V4C2AsSe (P-6m2); AM05 (remark: doubtful: it includes the strain energy of another functional's geometry); heat of formation -0.63 eV per atom
RuMoSi (I4mm); optB88-vdW; heat of formation -0.28 eV per atom